Compound & System & Functional & Remark & Result \\
\hline
amorphous HfO2 with 6.7 OH/nm² & (cyclopentadienyl)tris(dimethylamido)zirconium adsorbed on a full inhibitor layer of (dimethylamino)trimethylsilane (bound by SiMe3(NMe2) + H* → SiC3H9* + C2H7N; 2.5 per nm²), less one molecule per cell,, A = 1.19 nm², P = 10 Pa & transition-state theory on r2SCAN+rVV10 & not checked against measurements; one patch of a glass that a learned potential made; with estimated vibrations & log10(θ) at adsorption-desorption equilibrium for the intact molecule, 250 °C, reactions ignored -4.9 \\
bare TiN(100) slab & reaction [C4H9S]* + Si2Cl6 → Cl* + [C4H9S]Si(SiCl3)Cl2 at a full inhibitor layer of butanethiol (bound by BuSH → C4H9S* + ½ H2; 5.6 per nm²), A = 1.78 nm², P = 10 Pa & transition-state theory on optB88-vdW//r2SCAN+rVV10 & not checked against measurements; from a constrained structure, not a true saddle; the final products' energy is unknown; the reference layer relaxed to a lower form; the top may be a constrained point on the way into the layer; with estimated vibrations & log10 of the net turnover frequency in s⁻¹ at 250 °C, neglecting competing reactions -30.0; log10 of the net turnover frequency in s⁻¹ at 400 °C, neglecting competing reactions -23.6; log10 of the net turnover frequency in s⁻¹ at 550 °C, neglecting competing reactions -19.5 \\